reaction Si2Cl6* → SiCl2SiCl3* + Cl* on Si-terminated PtSi(011) (axes b < a < c) precovered with 5.7 Cl per nm², 1.58 nm² of surface per periodic cell
functional: harmonic transition-state theory on optB88-vdW//rev-vdW-DF2
remark: the same calculation in rev-vdW-DF2 missed its lab check on clean surfaces' barriers; the surface itself rearranges; DFT didn't follow the whole path; may be too fast, as any rise to the separated fragments isn't counted
log10(k<sub>f</sub>/s⁻¹) at 200 °C: -10.5
log10(k<sub>f</sub>/s⁻¹) at 300 °C: -6.7
log10(k<sub>f</sub>/s⁻¹) at 400 °C: -3.9
log10 of the reactive sticking coefficient at 300 °C, neglecting site blocking by the layer: -19.7

the reaction Al(CH3)2(Cp)* → Al(CH3)2* + (Cp)* on Al-terminated RuAl(100)
functional: harmonic transition-state theory on optB88-vdW//rev-vdW-DF2
remark: the same calculation in rev-vdW-DF2 missed its lab check on barriers; an adsorbate's ring lies on the surface, and has nearly left its metal
log10(k<sub>f</sub>/s⁻¹) at 200 °C: 11.3
log10(k<sub>f</sub>/s⁻¹) at 300 °C: 11.7
log10(k<sub>f</sub>/s⁻¹) at 400 °C: 12.0

reaction MoBr<sub>4</sub>* + SiCl<sub>3</sub>* → MoBr<sub>3</sub>* + SiBrCl<sub>3</sub>* on the Si-terminated Mo<sub>5</sub>Si<sub>3</sub>(110) surface
functional: harmonic transition-state theory on r2SCAN+rVV10//rev-vdW-DF2
remark: the same calculation in rev-vdW-DF2 missed its lab check on barriers; the path's real top is probably higher; only an estimate, as no saddle converged
log10 of the forward rate coefficient in s⁻¹ per surface site at 200 °C, for unit coverages of the reactants: 1.6
log10 of the forward rate coefficient in s⁻¹ per surface site at 300 °C, for unit coverages of the reactants: 3.5
log10 of the forward rate coefficient in s⁻¹ per surface site at 400 °C, for unit coverages of the reactants: 4.9
log10 of the reverse rate constant in s⁻¹ at 300 °C, per site at unit coverages: -1.2

reaction CH3OH* → CH3* + OH* on Rh(211) precovered with 1.7 hfac per nm², 1.78 nm² cell, hfac: hexafluoroacetylacetonate
functional: harmonic transition-state theory on rev-vdW-DF2
remark: this method missed its lab check on clean surfaces' barriers; the layer has a lower arrangement that the search missed; the search may have missed a lower arrangement of the layer
log10(k<sub>f</sub>/s⁻¹) at 200 °C: -1.4
log10(k<sub>f</sub>/s⁻¹) at 300 °C: 1.2
log10(k<sub>f</sub>/s⁻¹) at 400 °C: 3.1
log10 of the reverse rate constant in s⁻¹ at 300 °C, per site at unit coverages: -5.1

reaction TiBr4* → TiBr3* + Br* on Al-terminated γ-TiAl(110) precovered with 17.5 Al per nm², 1.37 nm² of surface per periodic cell
functional: harmonic transition-state theory on RPBE//rev-vdW-DF2
remark: may be too fast, as any rise to the separated fragments isn't counted
log10(k<sub>f</sub>/s⁻¹) at 200 °C: 11.4
log10(k<sub>f</sub>/s⁻¹) at 300 °C: 11.7
log10(k<sub>f</sub>/s⁻¹) at 400 °C: 11.9
log10 of the reactive sticking probability at 300 °C: -2.7

dissociation of CH<sub>3</sub>I* into CH<sub>3</sub>* and I* on the Si-terminated HfSi(210) surface (lattice parameters b < c < a)
functional: harmonic transition-state theory on rev-vdW-DF2
remark: this method missed its lab check on barriers
log10(k<sub>f</sub>/s⁻¹) at 200 °C: 6.4
log10(k<sub>f</sub>/s⁻¹) at 300 °C: 7.5
log10(k<sub>f</sub>/s⁻¹) at 400 °C: 8.2
log10 of the reverse rate constant in s⁻¹ at 300 °C, per site at unit coverages: -0.5
log10 of the reactive sticking probability at 300 °C: -0.1

surface step H<sub>2</sub>* → 2 H* over Si-terminated NiSi<sub>2</sub>(111) carrying 7.8 Cl per nm², 1.15 nm² of surface per periodic cell
functional: harmonic transition-state theory on r2SCAN+rVV10//rev-vdW-DF2
remark: the same calculation in rev-vdW-DF2 missed its lab check on clean surfaces' barriers; a stray imaginary mode, so a lower structure may lie near; DFT didn't follow the whole path
log10(k<sub>f</sub>/s⁻¹) at 200 °C: -0.7
log10(k<sub>f</sub>/s⁻¹) at 300 °C: 1.3
log10(k<sub>f</sub>/s⁻¹) at 400 °C: 2.7
log10 of the reverse rate constant in s⁻¹ at 300 °C, per site at unit coverages: 7.0
log10 of the reactive sticking coefficient at 300 °C, neglecting site blocking by the layer: -10.2

reaction AlH3(N(CH3)3)* → AlH2(N(CH3)3)* + H* on Al-terminated θ-CuAl2(001) precovered with 1.1 hfac per nm², 1.83 nm² cell, hfac: hexafluoroacetylacetonate
functional: harmonic transition-state theory on r2SCAN+rVV10//rev-vdW-DF2
remark: the same calculation in rev-vdW-DF2 missed its lab check on clean surfaces' barriers; may be too fast, as any rise to the separated fragments isn't counted
log10(k<sub>f</sub>/s⁻¹) at 200 °C: 10.3
log10(k<sub>f</sub>/s⁻¹) at 300 °C: 10.8
log10(k<sub>f</sub>/s⁻¹) at 400 °C: 11.2
log10 of the reactive sticking coefficient at 300 °C, neglecting site blocking by the layer: 0.0

the reaction Ru(Me-amd)2(CO)2* → Ru(CH3NC(CH3)NCH2)(Me-amd)(CO)2* + H* on Ru(0001) precovered with 5.0 H per nm², 1.59 nm² cell, Me-amd: N,N'-dimethylacetamidinate
functional: harmonic transition-state theory on rev-vdW-DF2
remark: this method missed its lab check on clean surfaces' barriers; the search may have missed a lower arrangement of the layer; may be too fast, as any rise to the separated fragments isn't counted
log10(k<sub>f</sub>/s⁻¹) at 200 °C: 9.8
log10(k<sub>f</sub>/s⁻¹) at 300 °C: 10.4
log10(k<sub>f</sub>/s⁻¹) at 400 °C: 10.9

reaction AlH3(N(CH3)3)* → AlH2(N(CH3)3)* + H* on Al/Rh-terminated RhAl(110) precovered with 3.0 CH2CHCH2 per nm², 1.01 nm² of surface per periodic cell
functional: harmonic transition-state theory on RPBE//rev-vdW-DF2
remark: may be too fast, as any rise to the separated fragments isn't counted
log10(k<sub>f</sub>/s⁻¹) at 200 °C: 9.8
log10(k<sub>f</sub>/s⁻¹) at 300 °C: 10.4
log10(k<sub>f</sub>/s⁻¹) at 400 °C: 10.8
log10 of the reactive sticking coefficient at 300 °C, neglecting site blocking by the layer: 0.0

SiFCH3(ads) → SiCH3(ads) + F(ads) on NiSi(010) (Ni/Si termination, b < a < c)
functional: harmonic transition-state theory on rev-vdW-DF2
remark: this method missed its lab check on barriers
log10(k<sub>f</sub>/s⁻¹) at 200 °C: 10.0
log10(k<sub>f</sub>/s⁻¹) at 300 °C: 10.4
log10(k<sub>f</sub>/s⁻¹) at 400 °C: 10.7
log10 of the reverse rate constant in s⁻¹ at 300 °C, per site at unit coverages: 6.8

reaction CoCp(CO)2* → Co(cyclo[CCHCHCHCH])(CO)2* + H* on Co/Si-terminated CoSi(100) precovered with 5.1 CH3 per nm², 1.56 nm² of surface per periodic cell
functional: harmonic transition-state theory on r2SCAN+rVV10//rev-vdW-DF2
remark: the same calculation in rev-vdW-DF2 missed its lab check on clean surfaces' barriers; the slab's lower magnetic state isn't used; may be too fast, as any rise to the separated fragments isn't counted
log10(k<sub>f</sub>/s⁻¹) at 200 °C: 12.0
log10(k<sub>f</sub>/s⁻¹) at 300 °C: 12.1
log10(k<sub>f</sub>/s⁻¹) at 400 °C: 12.2
log10 of the reactive sticking coefficient at 300 °C, neglecting site blocking by the layer: 0.0

the reaction Si2H6* → SiH3SiH2* + H* on Si-terminated IrSi(011) (axes b < a < c) precovered with 4.4 PF3 per nm², 1.57 nm² cell
functional: harmonic transition-state theory on optB88-vdW//rev-vdW-DF2
remark: the same calculation in rev-vdW-DF2 missed its lab check on clean surfaces' barriers; the saddle has no imaginary mode on a rigid slab
log10(k<sub>f</sub>/s⁻¹) at 200 °C: 8.1
log10(k<sub>f</sub>/s⁻¹) at 300 °C: 8.6
log10(k<sub>f</sub>/s⁻¹) at 400 °C: 8.9

reaction Mo(acac)3* + O* → Mo(acac)2* + CH3C(O)2CHC(CH3)O* on Mo(110) precovered with 6.8 O per nm², 1.75 nm² cell, acac: acetylacetonate
functional: harmonic transition-state theory on r2SCAN+rVV10//rev-vdW-DF2
remark: the same calculation in rev-vdW-DF2 missed its lab check on clean surfaces' barriers; a lower path, on which other bonds change too, may exist; may be too fast, as any rise to the separated fragments isn't counted
log10 of the forward rate coefficient in s⁻¹ per surface site at 200 °C, for unit coverages of the reactants: -7.2
log10 of the forward rate coefficient in s⁻¹ per surface site at 300 °C, for unit coverages of the reactants: -3.6
log10 of the forward rate coefficient in s⁻¹ per surface site at 400 °C, for unit coverages of the reactants: -1.1

H abstraction from adsorbed BH<sub>2</sub>OC(CH<sub>3</sub>)(CHC(CH<sub>3</sub>)(O)), giving BHOC(CH<sub>3</sub>)(CHC(CH<sub>3</sub>)(O))* + H*, on Ni(111)
functional: harmonic transition-state theory on rev-vdW-DF2
remark: this method missed its lab check on barriers; a lower, chelated state may have been missed
log10(k<sub>f</sub>/s⁻¹) at 200 °C: 13.0
log10(k<sub>f</sub>/s⁻¹) at 300 °C: 13.1
log10(k<sub>f</sub>/s⁻¹) at 400 °C: 13.1

decomposition of adsorbed SiHN(C(CH<sub>3</sub>)(NCH<sub>3</sub>))(CH<sub>3</sub>) to adsorbed N,N'-dimethylacetamidinate and adsorbed SiH over Co(0001), Me-amd: N,N'-dimethylacetamidinate
functional: harmonic transition-state theory on r2SCAN+rVV10//rev-vdW-DF2
remark: the same calculation in rev-vdW-DF2 missed its lab check on barriers
log10(k<sub>f</sub>/s⁻¹) at 200 °C: 10.3
log10(k<sub>f</sub>/s⁻¹) at 300 °C: 10.8
log10(k<sub>f</sub>/s⁻¹) at 400 °C: 11.1
log10 of the reverse rate constant in s⁻¹ at 300 °C, per site at unit coverages: 9.9

Pt(CH<sub>3</sub>)<sub>2</sub>(CO)* → Pt(CH<sub>3</sub>)(CO)* + CH<sub>3</sub>* on Pt(111)
functional: harmonic transition-state theory on r2SCAN+rVV10//rev-vdW-DF2
remark: the same calculation in rev-vdW-DF2 missed its lab check on barriers
log10(k<sub>f</sub>/s⁻¹) at 200 °C: 7.9
log10(k<sub>f</sub>/s⁻¹) at 300 °C: 8.7
log10(k<sub>f</sub>/s⁻¹) at 400 °C: 9.3
log10 of the reverse rate constant in s⁻¹ at 300 °C, per site at unit coverages: 4.7

elementary step AlI<sub>3</sub>* → AlI<sub>2</sub>* + I* on NiAl(110) (Al/Ni termination, PF<sub>3</sub> precoverage 3.2 nm⁻²), 0.94 nm² of surface per periodic cell
functional: harmonic transition-state theory on optB88-vdW//rev-vdW-DF2
remark: the same calculation in rev-vdW-DF2 missed its lab check on clean surfaces' barriers; it may split as it lands; the saddle has no imaginary mode on a rigid slab; the layer rearranges into a higher form than its reference, and a lower one may exist; an earlier saddle may be higher; may be too fast, as any rise to the separated fragments isn't counted
log10(k<sub>f</sub>/s⁻¹) at 200 °C: 11.5
log10(k<sub>f</sub>/s⁻¹) at 300 °C: 11.6
log10(k<sub>f</sub>/s⁻¹) at 400 °C: 11.7

step Al(C<sub>2</sub>H<sub>5</sub>)<sub>3</sub>Cl* → Al(C<sub>2</sub>H<sub>5</sub>)<sub>2</sub>Cl* + C<sub>2</sub>H<sub>5</sub>* on the (001) surface of η2-CuAl (b < c < a) with Al/Cu termination
functional: harmonic transition-state theory on RPBE//rev-vdW-DF2
log10(k<sub>f</sub>/s⁻¹) at 200 °C: 6.1
log10(k<sub>f</sub>/s⁻¹) at 300 °C: 7.1
log10(k<sub>f</sub>/s⁻¹) at 400 °C: 7.9
log10 of the reverse rate constant in s⁻¹ at 300 °C, per site at unit coverages: 0.8

reaction Hf(N(CH3)2)CpN* + H* → HfCpN* + HN(CH3)2* on Hf/N-terminated HfN(100)
functional: harmonic transition-state theory on RPBE//rev-vdW-DF2
remark: the saddle is only one stage's, and another may be higher; DFT didn't follow the whole path
log10 of the forward rate coefficient in s⁻¹ per surface site at 200 °C, for unit coverages of the reactants: -5.7
log10 of the forward rate coefficient in s⁻¹ per surface site at 300 °C, for unit coverages of the reactants: -2.2
log10 of the forward rate coefficient in s⁻¹ per surface site at 400 °C, for unit coverages of the reactants: 0.2
log10 of the reverse rate constant in s⁻¹ at 300 °C, per site at unit coverages: 9.3

reaction Ti(CH3)2(NH3)Cp2* → Ti(CH3)2Cp2* + NH3* on N/Ti-terminated TiN(100)
functional: harmonic transition-state theory on r2SCAN+rVV10//rev-vdW-DF2
remark: the same calculation in rev-vdW-DF2 missed its lab check on barriers
log10(k<sub>f</sub>/s⁻¹) at 200 °C: 5.5
log10(k<sub>f</sub>/s⁻¹) at 300 °C: 6.8
log10(k<sub>f</sub>/s⁻¹) at 400 °C: 7.7
log10 of the reverse rate constant in s⁻¹ at 300 °C, per site at unit coverages: 0.4

the reaction Ir(CH2CHCH2)2(CH2CHCH)* → Ir(CH2CHCH2)2* + CH2CHCH* on Ir(100)
functional: harmonic transition-state theory on RPBE//rev-vdW-DF2
log10(k<sub>f</sub>/s⁻¹) at 200 °C: 10.5
log10(k<sub>f</sub>/s⁻¹) at 300 °C: 11.1
log10(k<sub>f</sub>/s⁻¹) at 400 °C: 11.4
log10 of the reverse rate constant in s⁻¹ at 300 °C, per site at unit coverages: 3.9

reaction SiH3N(CH3)2* → N(CH3)2* + SiH3* on Si-terminated tetragonal MoSi2(112) precovered with 3.6 (Cp) per nm², 1.65 nm² of surface per periodic cell
functional: harmonic transition-state theory on r2SCAN+rVV10//rev-vdW-DF2
remark: the same calculation in rev-vdW-DF2 missed its lab check on clean surfaces' barriers; the layer rearranges into a higher form than its reference, and a lower one may exist; the search may have missed a lower arrangement of the layer; may be too fast, as any rise to the separated fragments isn't counted
log10(k<sub>f</sub>/s⁻¹) at 200 °C: -5.1
log10(k<sub>f</sub>/s⁻¹) at 300 °C: -2.4
log10(k<sub>f</sub>/s⁻¹) at 400 °C: -0.6
log10 of the reactive sticking coefficient at 300 °C, neglecting site blocking by the layer: -15.5

reaction Al(CH3CH(CH2)CH3)3Cl* + ZrCpCl2* → Al(CH3CH(CH2)CH3)2Cl* + Zr(CH3CH(CH2)CH3)CpCl2* on Al-terminated D023-ZrAl3(110)
functional: harmonic transition-state theory on optB88-vdW//rev-vdW-DF2
remark: the same calculation in rev-vdW-DF2 missed its lab check on barriers
log10 of the forward rate coefficient in s⁻¹ per surface site at 200 °C, for unit coverages of the reactants: -4.2
log10 of the forward rate coefficient in s⁻¹ per surface site at 300 °C, for unit coverages of the reactants: -1.5
log10 of the forward rate coefficient in s⁻¹ per surface site at 400 °C, for unit coverages of the reactants: 0.5
log10 of the reverse rate constant in s⁻¹ at 300 °C, per site at unit coverages: 2.9